Simulation summary

PdSe2(001) surface (Pa-3), slab thickness = 6.2 Å by r²SCAN -> ionization potential (IP) 5.3 eV
CoCuIn8Pd2 (P422) by PET-OMat-S (machine-learned potential) -> ΔHf -0.2 eV per atom
cubic BaZrO3 (Pm-3m) by HSE -> calculated largest energy gap near the Fermi level 4.484 eV, calculated occupied-unoccupied gap 4.484 eV; vs lab value: band gap = 5.3 eV (cubic perovskite)
Al4CoCu2Ir (Cmm2), neutral Al-on-Co antisite defect, relative to the pure elements, supercell of 32 atoms by GGA-PBE -> formation energy 3.0 eV
Al3InN4(010) surface (Cm), slab thickness = 8.0 Å by LDA -> ionization potential (IP) 5.7 eV
delta-GaSe by PBE+D3(BJ) -> lattice constant a 3.780 Å, c-axis lattice parameter 31.88 Å; vs lab value: a = 3.755, c = 31.99 Å (δ, single crystal, X-ray diffraction)
CsK3S4Se2 (Cm) by PET-OMAD-S+D3(BJ) (machine-learned potential) -> bulk elastic modulus 24 GPa
K2BrCl (P4/mmm), neutral Cl vacancy, 32-atom cell, from the pure elements by r²SCAN -> formation energy 4.8 eV
L10 AlTi, Zr substitutional on Ti, with 6.25% zirconium by GGA-PBE -> density of electronic states g(E) within roughly 0.4 eV on either side of the Fermi level 0.861 states/eV per atom
Li2O (Fm-3m), (111) surface, 7.9 Å film by rigid-ion Morse (force field) -> surface energy γ 0.7 J m⁻²
AlGa4In2O12Sc (P1) by MACE-MPA-0 (machine-learned potential) (remark: doubtful: it relaxed to a cell whose proportions differ from the given one's by over 8%) -> G_VRH 47.10 GPa, Hill-averaged Young's modulus 126.1 GPa, largest normal-mode wavenumber at the simulation cell's Brillouin-zone center 715.0 cm^-1, enthalpy of mixing ΔH_mix from the Cm end members InGa2AlO6 and InGa2ScO6 6.253 meV per atom
CdCl2, Sb substitutional on Cd in a sheet, with 25% antimony by LAK -> EA 3.9 eV